DFT results

Ca<sub>2</sub>NbNi<sub>3</sub>As<sub>4</sub> (P-4m2) by DFT-r2SCAN -> magnitude of the Nb quadrupole coupling constant 10.5 MHz, position of the highest-frequency peak in the niobium NQR spectrum 1.74 MHz
C<sub>20</sub>H<sub>26</sub>N<sub>4</sub> (P-1) by r2SCAN+rVV10 -> average QTAIM charge of C 0.11 e, average QTAIM charge of H 0.04 e, average QTAIM charge of N -0.77 e
MgMnS2 (R3m) by DFT-r2SCAN -> distance to the convex hull 27 meV/atom, cohesive energy 4.08 eV atom⁻¹, crystallographic density D<sub>x</sub> 2.69 g/cm³
Na<sub>2</sub>IrH<sub>5</sub> (Pnma) by DFT-r2SCAN -> effective mass of holes in the b direction 10 m_e, effective mass of holes in the c direction 19 m_e, effective hole mass parallel to a 24 m_e
CaCu5Ga2 (Immm) by DFT-r2SCAN -> V<sub>zz</sub>(Ca) -1.83 ×10²¹ V/m², asymmetry parameter of the electric field gradient at Ca 0.28, magnitude of the Ca quadrupole coupling constant 1.80 MHz, position of the highest-frequency peak in the calcium NQR spectrum 0.383 MHz, V<sub>zz</sub>(Ga) -5.64 ×10²¹ V/m², asymmetry parameter of the electric field gradient at Ga 0.80
NbVWMo<sub>3</sub> (P2<sub>1</sub>/m) by DFT-r2SCAN -> plasma frequency 6.58 eV, √⟨v_F²⟩ 7.23 ×10⁵ m/s, resistivity–mean free path product (ρλ) 8.74 ×10⁻¹⁶ Ω m², lowest free-carrier plasma energy 6.24 eV, plasma frequency along the direction where it is highest 7.08 eV, resistivity × MFP along the best axis 7.64 ×10⁻¹⁶ Ω m²
C<sub>12</sub>H<sub>20</sub>N<sub>2</sub>O<sub>2</sub> (C2/c) by r2SCAN+rVV10 -> elastic stiffness C11 16.6 GPa, elastic stiffness C12 5.7 GPa, elastic stiffness C13 8.5 GPa, elastic stiffness C22 20.9 GPa, elastic stiffness C23 8.0 GPa, elastic stiffness C33 18.6 GPa
monoclinic C4H12N2O9SU (C2/m) by r2SCAN+rVV10 -> number of electrons in occupied 2p states per N atom 2.1, occupied N 2p band center relative to the valence band maximum -6.09 eV, number of electrons in occupied 1s states per H atom 0.6, occupied H 1s band center relative to the valence band maximum -3.95 eV, number of electrons in occupied 6d states per U atom 1.7, occupied U 6d band center relative to the valence band maximum -3.49 eV